PtAg in P-6m2 by r2SCAN => absorption of a small sphere in water (400 to 700 nm) 21 μm²/μm³, absorption of a small sphere in water (700 to 1350 nm) 4.1 μm²/μm³
tetragonal MgFe4Rh5 in P4/mmm, No. 123 by r2SCAN => absorption of a small sphere in water (400 to 700 nm) 9.8 μm²/μm³, absorption of a small sphere in water (700 to 1350 nm) 4.0 μm²/μm³
ZrTi5N6 in C2/m by r2SCAN => absorption of a small sphere in water (400 to 700 nm) 46 μm²/μm³, absorption of a small sphere in water (700 to 1350 nm) 1.5 μm²/μm³
Ti6SnBi in Pm-3 by r2SCAN => absorption of a small sphere in water (400 to 700 nm) 16 μm²/μm³, absorption of a small sphere in water (700 to 1350 nm) 4.6 μm²/μm³
monoclinic TaCrSi4 in C2/m, No. 12 by r2SCAN => absorption of a small sphere in water (400 to 700 nm) 7.2 μm²/μm³, absorption of a small sphere in water (700 to 1350 nm) 4.0 μm²/μm³
HfZrNiP in P21/m by r2SCAN => absorption of a small sphere in water (400 to 700 nm) 14 μm²/μm³, absorption of a small sphere in water (700 to 1350 nm) 6.6 μm²/μm³
orthorhombic Ba2MgRh2 in Immm, No. 71 by r2SCAN => absorption of a small sphere in water (400 to 700 nm) 16 μm²/μm³, absorption of a small sphere in water (700 to 1350 nm) 5.6 μm²/μm³
trigonal LaY2Bi3 in P-3m1, No. 164 by r2SCAN+rVV10 => absorption of a small sphere in water (400 to 700 nm) 11 μm²/μm³, absorption of a small sphere in water (700 to 1350 nm) 4.3 μm²/μm³
type-II clathrate CsNa2Ge17 by r2SCAN => absorption of a small sphere in water (400 to 700 nm) 7.1 μm²/μm³, absorption of a small sphere in water (700 to 1350 nm) 12 μm²/μm³
orthorhombic CaNiAl in Pbcm, No. 57 by r2SCAN => absorption of a small sphere in water (400 to 700 nm) 21 μm²/μm³, absorption of a small sphere in water (700 to 1350 nm) 5.5 μm²/μm³
orthorhombic La2Pt3Zn in Fmmm, No. 69 by r2SCAN => absorption of a small sphere in water (400 to 700 nm) 14 μm²/μm³, absorption of a small sphere in water (700 to 1350 nm) 7.6 μm²/μm³
monoclinic Ba2Sn4Bi5 in C2/m, No. 12 by r2SCAN+rVV10 => absorption of a small sphere in water (400 to 700 nm) 16 μm²/μm³, absorption of a small sphere in water (700 to 1350 nm) 3.9 μm²/μm³
orthorhombic SmRuGe in Pnma, No. 62 by r2SCAN => absorption of a small sphere in water (400 to 700 nm) 13 μm²/μm³, absorption of a small sphere in water (700 to 1350 nm) 4.9 μm²/μm³
cubic NaHoPd6O8 in Pm-3, No. 200 by r2SCAN => absorption of a small sphere in water (400 to 700 nm) 17 μm²/μm³, absorption of a small sphere in water (700 to 1350 nm) 4.9 μm²/μm³
hexagonal Hf3Ni2Au3 in P-62m, No. 189 by r2SCAN => absorption of a small sphere in water (400 to 700 nm) 16 μm²/μm³, absorption of a small sphere in water (700 to 1350 nm) 4.4 μm²/μm³
Cu3Ag in C2/c by r2SCAN => absorption of a small sphere in water (400 to 700 nm) 31 μm²/μm³, absorption of a small sphere in water (700 to 1350 nm) 0.82 μm²/μm³
tetragonal CaCuZnGa2 in I-4m2, No. 119 by r2SCAN => absorption of a small sphere in water (400 to 700 nm) 23 μm²/μm³, absorption of a small sphere in water (700 to 1350 nm) 5.9 μm²/μm³
orthorhombic HfZr5Zn6 in Cmmm, No. 65 by r2SCAN => absorption of a small sphere in water (400 to 700 nm) 13 μm²/μm³, absorption of a small sphere in water (700 to 1350 nm) 4.5 μm²/μm³
tetragonal Sc5RuAu4 in P4/mmm, No. 123 by r2SCAN => absorption of a small sphere in water (400 to 700 nm) 23 μm²/μm³, absorption of a small sphere in water (700 to 1350 nm) 8.6 μm²/μm³
monoclinic Sc6SbP2S3 in C2/m, No. 12 by r2SCAN => absorption of a small sphere in water (400 to 700 nm) 15 μm²/μm³, absorption of a small sphere in water (700 to 1350 nm) 16 μm²/μm³
tetragonal Fe4CoB2P in I4/mcm, No. 140 by r2SCAN => absorption of a small sphere in water (400 to 700 nm) 16 μm²/μm³, absorption of a small sphere in water (700 to 1350 nm) 5.9 μm²/μm³
monoclinic Zr2Pd4Au3 in C2/m, No. 12 by r2SCAN => absorption of a small sphere in water (400 to 700 nm) 11 μm²/μm³, absorption of a small sphere in water (700 to 1350 nm) 5.3 μm²/μm³
MgIrGa in I4mm by r2SCAN => absorption of a small sphere in water (400 to 700 nm) 8.8 μm²/μm³, absorption of a small sphere in water (700 to 1350 nm) 4.0 μm²/μm³
orthorhombic SrMgPt2Ga4 in Amm2, No. 38 by r2SCAN => absorption of a small sphere in water (400 to 700 nm) 19 μm²/μm³, absorption of a small sphere in water (700 to 1350 nm) 4.7 μm²/μm³